DFT results

Q: What does detailed balance with unit sticking on r2SCAN+rVV10//rev-vdW-DF2 give for BHCl₂ on Mo(321) (remark: the same calculation in rev-vdW-DF2 missed its lab check on binding energies; some starts fell apart, so it may be short-lived)?
A: The log10(k_des/s⁻¹) at 200 °C is -12.1, the log10(k_des/s⁻¹) at 300 °C is -7.0 and the log10(k_des/s⁻¹) at 400 °C is -3.5.

Q: What does detailed balance with unit sticking on r2SCAN+rVV10//rev-vdW-DF2 give for HCOOH on Ru(10-15) (remark: the same calculation in rev-vdW-DF2 missed its lab check on binding energies; some starts fell apart, so it may be short-lived)?
A: The log10(k_des/s⁻¹) at 200 °C is 0.6, the log10(k_des/s⁻¹) at 300 °C is 3.4 and the log10(k_des/s⁻¹) at 400 °C is 5.4.

Q: What does detailed balance with unit sticking on RPBE//rev-vdW-DF2 give for surface-bound Al(N(CH₃)₂)2Cl on Al₃Ti(110) with aluminum termination (remark: the same calculation in rev-vdW-DF2 missed its lab check on binding energies)?
A: The log10(k_des/s⁻¹) at 200 °C is 6.7, the log10(k_des/s⁻¹) at 300 °C is 9.0 and the log10(k_des/s⁻¹) at 400 °C is 10.5.

Task: estimate the detailed balance with unit sticking on rev-vdW-DF2 result for SiF₂* on Si-terminated t-MoSi₂(112) (remark: this method missed its lab check on binding energies).
Answer: log10(k_des/s⁻¹) at 200 °C -1.0, log10(k_des/s⁻¹) at 300 °C 2.1 and log10(k_des/s⁻¹) at 400 °C 4.2

Task: estimate the detailed balance with unit sticking on r2SCAN+rVV10//rev-vdW-DF2 result for NiCl₂ adsorbed on the Al/Ni termination of NiAl(110) (remark: the same calculation in rev-vdW-DF2 missed its lab check on binding energies).
Answer: log10(k_des/s⁻¹) at 200 °C -12.1, log10(k_des/s⁻¹) at 300 °C -7.1 and log10(k_des/s⁻¹) at 400 °C -3.6

Task: estimate the detailed balance with unit sticking on r2SCAN+rVV10//rev-vdW-DF2 result for CH₃CHO on Cu(111) (remark: the same calculation in rev-vdW-DF2 missed its lab check on binding energies).
Answer: log10(k_des/s⁻¹) at 200 °C 10.7, log10(k_des/s⁻¹) at 300 °C 11.5 and log10(k_des/s⁻¹) at 400 °C 12.0

Q: What does detailed balance with unit sticking on r2SCAN+rVV10//rev-vdW-DF2 give for CHCCHCO on Rh(111) (remark: the same calculation in rev-vdW-DF2 missed its lab check on binding energies; the slab's lower magnetic state isn't used)?
A: The log10(k_des/s⁻¹) at 200 °C is -29.0, the log10(k_des/s⁻¹) at 300 °C is -20.5 and the log10(k_des/s⁻¹) at 400 °C is -14.5.

Task: estimate the detailed balance with unit sticking on optB88-vdW//rev-vdW-DF2 result for CO adsorbed on the Al-terminated (110) surface of γ-TiAl (remark: the same calculation in rev-vdW-DF2 missed its lab check on binding energies).
Answer: log10(k_des/s⁻¹) at 200 °C 0.2, log10(k_des/s⁻¹) at 300 °C 3.0 and log10(k_des/s⁻¹) at 400 °C 5.0